Calculated properties

compound, case, method, remark, isotropic ²⁷Al hyperfine coupling a [MHz], axial ²⁷Al hyperfine coupling b (A∥ = a + 2b) [MHz]
alpha-Al2O3, "Cl_O-V_O associate, charge 0, spin 1/2, about C1 symmetry, nucleus: Al with 5 O at 1.82 to 2.06 Å, 2.56 Å from the atom with the most spin", DD-PBE0 on HSE06 geometries, the isotropic part lacks core polarization, 459, 22.8
AlN, "C_Al center, charge -2, spin 1/2, about Cs symmetry, nucleus: Al with 4 N at 1.86 to 1.90 Å, 2.95 Å from the atom with the most spin, mean of 2 alike", r²SCAN on HSE06 geometries, this charge is never the stable one; the isotropic part lacks core polarization, 18.7, 2.12